Simulation summary

| Formula | Space group | Method | Density [g/cm³] | Energy above competing phases [meV/atom] | Cohesive energy [eV/atom] |
|---|---|---|---|---|---|
| KH2S3 | P-1 | r²SCAN+rVV10 | 1.85 | 23 | 2.96 |